Crystal; Symmetry; System; Method; Cutoff frequency for 50% of the phonon heat transport [cm^-1]; Cutoff frequency for 90% of the phonon heat transport [cm^-1]
GeAsTe; Pnna; temp. 300 K; r²SCAN+rVV10; 28; 82